Simulation summary

Within vdW-DF3-opt1, L12 ZrAl3 (Pm-3m) (at 6 GPa) is found to have a lowest zone-center optical phonon frequency (negative if imaginary) of 225.2 cm^-1.
Within LDA, As3 P1 Si2 Zn2 (C2) is found to have an average volume per atom of 20.1 Å3/atom.